CsRbLi2SnSe4 in P2 by PBEsol => heat of formation -1.02 eV/atom
Rh3Pt in I4/mmm by rev-vdW-DF2 => heat of formation -0.03 eV/atom
Hf2GaN in R3m, pressurized to 5 GPa by r2SCAN => intrinsic resistivity at 300 K 21.7 μΩ cm
CsInI2 in R-3m by PBEsol => heat of formation -1.10 eV/atom
Pd2Ga2Ge in P-3m1 by PBEsol => elastic modulus C33 215.1 GPa, elastic modulus C44 34.38 GPa, intraband plasma frequency ωp (isotropic average) 5.416 eV, unscreened plasma energy in the basal plane 5.992 eV, unscreened plasma frequency along c 4.025 eV, ⟨ρλ⟩ (orientational average) 14.22 10⁻¹⁶ Ω m²
TlVF6 in R-3m, on the lattice of TlTaF6 by GW (G₀W₀@r²SCAN) => theoretical lowest direct bandgap 6.889 eV
IrPtAl2 in P4/mmm by MACE-MPA-0 (machine-learned potential) => heat of formation -0.94 eV/atom
TiMnRu2 in P4/mmm by r2SCAN => lowest zone-center optical phonon frequency (negative if imaginary) 151.8 cm^-1
Pt2CoAl3 in P4/mmm, +0.75% uniaxial strain along [110] by PET-OMAD-S (machine-learned potential) => mean atomic volume 13.3 A^3/atom
TaNi in P4/nmm by PBEsol => mean atomic volume 14.1 A^3/atom
BaSrPdGa in R3m by PET-MAD-S 1.6 (machine-learned potential) => heat of formation -0.60 eV/atom
CsRbTe2 in Pmc21 by HSE06 (remark: doubtful: it includes the strain energy of another functional's geometry) => mixing enthalpy with respect to Pbam CsTe and Pbam RbTe 5.258 meV/atom
Cd3HgSeS2Te in Cm by r2SCAN (remark: doubtful) => mh* (harmonic average over directions) 0.217 m_0
LuScN2 in R3m by HSE03 => theoretical Eg 0.65 eV
BaIr2Ni in R3m by PET-OMat-S (machine-learned potential) => Hill shear modulus 35.59 GPa, E_VRH 94.05 GPa, elastic modulus C11 241.7 GPa, elastic modulus C12 109.1 GPa, elastic modulus C13 9.15 GPa, elastic modulus C33 129.3 GPa
KICl2 in R-3m, lattice fixed to that of RbICl2 by PET-OMat-S (machine-learned potential) => lowest zone-center optical phonon frequency (negative if imaginary) -31.75 cm^-1
Rb2TeS2 in Cmc21, +3% (001) biaxial strain, out-of-plane dimension fixed by r2SCAN => strain-induced change in total energy 7.637 meV/atom, mean in-plane stress (negative in compression) 1.140 GPa
Zn4VPN6 in Cm by PBEsol => lowest zone-center optical phonon frequency (negative if imaginary) 118.1 cm^-1, mean electronic dielectric constant ε∞ 7.321, directionally averaged long-wavelength refractive index 2.706
V2Fe in Fddd by PBEsol => lowest zone-center optical phonon frequency (negative if imaginary) 111.0 cm^-1
Cu2MgSnS4 in I-42m by r2SCAN => lowest zone-center optical phonon frequency (negative if imaginary) 75.88 cm^-1
ReMo2S4SeTe in Cm by r²SCAN+D3(BJ) => electronic density of states near the Fermi level (within about 0.4 eV) 0.542 states/eV per atom, mixing enthalpy with respect to Cm Mo3S4SeTe and Cm Re3S4SeTe 27.59 meV/atom
Mn4Fe2GeSi in P-4m2, pressurized to 16 GPa by r2SCAN (remark: doubtful) => mean atomic volume 10.7 A^3/atom
Y2InN in C2/m by PBEsol => cell length a 6.036 angstrom, b 3.487 angstrom, lattice constant c 8.055 angstrom, mass density 6.205 g/cm³, average nearest-neighbor distance ⟨dNN⟩ 2.622 angstrom, average distance d_avg from In to the 12 nearest atoms 3.378 angstrom
Y2Pd4AlGa3 in Amm2 by MACE-MPA-0 (machine-learned potential) => mean atomic volume 18.8 A^3/atom